According to r2SCAN+rVV10, C3H9Li2NO7S (P-1) has an effective hole mass along a direction 7° from the a axis of 22 m_e.